Crystal; Symmetry; Theory; Atomic volume [A^3/atom]
tetragonal Mg₃Pt₄Cu; P4/mmm; r2SCAN; 14.9